Calculations on the gas-phase protolysis PtH2(MeCp)(CH3) + H2 → PtH3(MeCp) + CH4 with ωB97M-V//ωB97X-D3(BJ) (remark: this method missed its lab check on activation energies; part of the path wasn't followed, so the barrier may be higher) yield an activation enthalpy at 298 K (from separated reactants, singlet path) of 191.0 kJ/mol. Calculations on the gas-phase protolysis Ni(CH2CHCH2)Cp + CH3SH → Ni(CH2CHCH2)(CH3S) + CpH with ωB97X-D3(BJ) yield an activation entropy at 298 K and 1 bar (from separated reactants, singlet path) of -168.7 J/(mol K) and a zero-point contribution to the activation enthalpy (from separated reactants, singlet path) of -4.1 kJ/mol. With LAK on r²SCAN geometries, we obtain for 4H-SiC (P63mc) with Zn on 6.25% of the Si sites (3.0×10²¹ cm⁻³) (periodic array of neutral dopants, site beside 4 C (hexagonal), at the undoped r2SCAN lattice, site symmetry 3m, no spin-orbit coupling) (remark: not checked against measurements; another form is close in energy, and other methods may prefer it; its carriers are neither clearly free nor bound) a shift on doping of the lowest level into which the conduction band edge splits (minority spin) of 0.058 eV, a spectral weight of the lowest level into which the conduction band edge splits (minority spin) of 23 %, a shift on doping of the second-lowest level into which the conduction band edge splits (minority spin) of 0.176 eV, a spectral weight of the second-lowest level into which the conduction band edge splits (minority spin) of 35 %, a shift on doping of the third-lowest level into which the conduction band edge splits (minority spin) of 0.470 eV and a spectral weight of the third-lowest level into which the conduction band edge splits (minority spin) of 26 %. Calculations on S on O's site next to Y on Hf's site in monoclinic HfO2 (P21/c) (charge +3, on the O site with 3 Hf at 2.04 to 2.14 Å, atom: S with 3 O at 1.64 to 2.02 Å, 3 Hf at 2.52 to 3.03 Å and 1 Y at 3.09 Å, part of the defect) with r²SCAN ΔSCF (remark: such values missed their lab check, which had only other elements) yield a core-level S 2p binding-energy shift (relative to S on O's site at charge 0) of 5.71 eV, an initial-state part of the S 2p shift (relative to S on O's site at charge 0) of 5.52 eV and a final-state (screening) part of the S 2p shift (relative to S on O's site at charge 0) of 0.19 eV. With r²SCAN+rVV10, we obtain for the reaction SiF4(g) → SiF3* + F* (dissociative adsorption) at neighbouring atoms of two dimers in one row (bare Si and bare Si) on otherwise H-terminated Si(001)-(2×1) (A = 2.36 nm² per surface cell) a zero-point correction to the activation barrier (from the adsorbed state) of -0.03 eV, a zero-point correction to the transition-state energy (relative to the separated reactants) of -0.02 eV, a zero-point correction to the adsorption energy before reaction of 0.01 eV and a zero-point correction to the reaction energy (from the separated reactants to the product) of 0.02 eV. With DD-RSH-CAM, we obtain for Be incorporated on the Cd sublattice (Be_Cd) in wurtzite cadmium selenide (remark: a charge may not be stable; a further charge may be stable) a highest stable charge of 2 e and a lowest stable charge of 0.00 e. Calculations on Ge incorporated on the Ga sublattice (Ge_Ga) in GaAlSb2 (No. 115) (ordered structure, atoms exchanged with the bulk elements) with rev-vdW-DF2 with HSE06 band edges (remark: not checked against measurements) yield a formation energy with Fermi level in mid gap of 0.81 eV and a most stable charge with Fermi level in mid gap of 1 e. With RPBE//rev-vdW-DF2, we obtain for Co(CH2CHCH2)(CO)3* ⟶ Co(CH2CHCH)(CO)3* + H* on a 8.1 nm⁻² H-precovered, Si-terminated CoSi2(111) surface (in-plane cell area 1.49 nm²) (remark: the layer has a lower arrangement that the search missed; the barrier may be far too high, as the path may not begin at the reactant's lowest pose; the reactant is unbound in this method, so this means little) an activation barrier from the adsorbed reactant of 0.82 eV. Calculations on a surface Ru atom (bonded to 9 Ru, and to C and Ru of the adsorbate; 0.1 Å above the adsorbate-free surface's top heavy atom) beside intact adsorbed RuCp2 on clean Ru(0001) (adsorbed at a surface density of 0.99 × 10¹⁴ per cm²) with r²SCAN+rVV10 (remark: partly dissociated, with a bond stretched by over 18%) yield a shortest bond length Ru-Ru of 2.65 Å, a longest bond length Ru-Ru of 2.76 Å, a bond length Ru-C (to the adsorbate) of 2.14 Å and a bond length Ru-Ru (to the adsorbate) of 2.62 Å. With DFT-r2SCAN, we obtain for an O atom (bonded to 2 Ga and 1 Zn; 2.53 Å from the defect) at an O vacancy holding one H (charge +1; as H on metal; the missing O was bonded to 1 Ga and 2 Zn; nearest metals Zn at 2.0 Å, Ga at 2.1 Å, Zn at 2.3 Å, Ga at 2.9 Å and Ga at 3.2 Å) in non-crystalline Ga-Zn oxide of metal composition Ga:Zn = 1:1 (remark: such values missed their lab check; a learned potential made the glass) a quadrupole coupling C_Q of ¹⁷O of 5.65 MHz and a field-gradient asymmetry η of 0.29. Calculations on solid Ni(C8H16N3S2)2 (C8H16N3S2 has SMILES CCN(CC)C([S-])=NC(=S)N(C)C) (P21/c phase, molecular solid, 2 formula units in each primitive cell) with PBE0-D4//rev-vdW-DF2 (remark: the same calculation in rev-vdW-DF2 missed its lab check on differences between like compounds) yield a sublimation enthalpy at 298 K of 196.0 kJ/mol. Calculations on Be incorporated on the Zr sublattice (Be_Zr) in monoclinic zirconia (charge -1, spin 1/2, about C1 symmetry, nucleus: Zr with 7 O at 2.04 to 2.27 Å, 2.27 Å from the atom with the most spin) with PBEsol on HSE06 geometries (remark: this charge is never the stable one; the isotropic part lacks core polarization) yield an axial ⁹¹Zr hyperfine coupling b (A∥ = a + 2b) of 0.36 MHz. Calculations on Ca on Al's site next to Mg on Al's site in α-Al2O3 (R-3c) (charge -1, spin 1/2, about C1 symmetry, nucleus: Mg with 6 O at 1.91 to 2.21 Å, part of the defect, 1.99 Å from the atom with the most spin) with r²SCAN on HSE06 geometries (remark: the isotropic part lacks core polarization) yield an isotropic ²⁵Mg hyperfine coupling a of 2.65 MHz and an axial ²⁵Mg hyperfine coupling b (A∥ = a + 2b) of 0.14 MHz. With rev-vdW-DF2, we obtain for an adlayer of SiCl on Si/Ti-terminated Ti5Si3(0001) (1.44 nm² cell) (remark: at best metastable in rev-vdW-DF2; lies above a mixture of thinner and denser layers in rev-vdW-DF2) a work function (4.2 per nm²) of 5.12 eV and a mean Bader charge per adsorbate (4.2 per nm²) of -0.55 e. With ωB97X-D3(BJ), we obtain for the gas-phase protolysis BBr2OH + H2O → BBr(OH)2 + HBr a B-O distance (new bond in the first product) of 1.35 Å, a B-O Mayer bond order (new bond in the first product) of 1.50, a Hirshfeld charge on the B in the first product of 0.26 e, a H-Br distance (new bond in the second product) of 1.42 Å and a H-Br Mayer bond order (new bond in the second product) of 0.99. With DD-PBE0 on HSE06 geometries, we obtain for the Al-N pair (Al_Si–N_O) in HfSiO4 (hafnium silicate) (No. 141) (charge +3, spin 1/2, about C1 symmetry, nucleus: O with 1 N at 1.16 Å and 2 Hf at 2.41 to 2.64 Å, 1.16 Å from the atom with the most spin) an isotropic ¹⁷O hyperfine coupling a of -13.0 MHz, an axial ¹⁷O hyperfine coupling b (A∥ = a + 2b) of -46.1 MHz, a quadrupole coupling eQVzz/h of ¹⁷O of 7.72 MHz and a net spin on the atom (in its Voronoi cell) of 0.226 electrons.